First-principles data

Compound, Space group, Functional, Heat of formation [eV per atom]
RhPdGa₂, P4/mmm, DFT-r2SCAN, -0.63
RbSCl₃, P-1, r²SCAN+rVV10, -1.04
Hf₃Mn₈Al, P3m1, DFT-r2SCAN, -0.17
CaIn₂F₆, C2/c, DFT-r2SCAN, -3.05
La₃Ni₈Zn, R3m, DFT-r2SCAN, -0.26
CsCaCrF₆, Imma, r²SCAN+U, -3.48
Cd₃PI₂Cl, Pm, r²SCAN+rVV10, -0.62
RbCu₂SnF₈, P-1, r²SCAN+U, -2.30